{"compound": "α-cristobalite SiO₂(101) surface with 4.9 single silanol groups per nm²", "system": "C atom (in C3H7O2Si; bonded to 3 H and Si; one of 2 alike) of the adsorbed product of the step O-SiMe2(NMe2)* + HCOOH → O-SiMe2(O2CH)* + HNMe2 (earlier: SiMe2(NMe2)2 binds at O-H and loses NMe2 as HNMe2), coverage 0.61 × 10¹⁴ cm⁻²", "method": "PBEsol ΔSCF on r2SCAN+rVV10 geometries", "remark": "its lab check passed, but had no case like this; the product may have lower forms", "core-level C 1s binding energy (from the vacuum level of the adsorbate-free surface, calibrated to one measured line) [eV]": 290.11}
{"compound": "bare CoSi2(111), ending in a Si-Co-Si trilayer", "system": "C atom (bonded to 3 H and Si; one of 3 alike) of intact adsorbed SiMe3(OMe), coverage 0.91 per nm²", "method": "r2SCAN ΔSCF on r2SCAN+rVV10 geometries", "remark": "its lab check passed, but had no case like this; the hole is probably overscreened in this small cell", "core-level C 1s binding energy (from the Fermi level, calibrated to one measured line) [eV]": 284.39}